Calculated properties

CrVCl6, isolated sheet
functional: GGA-PBEsol
remark: doubtful: the cell and its end members may not have kept one structure
mixing energy relative to isostructural CrCl3 and VCl3 sheets: 14.03 meV/atom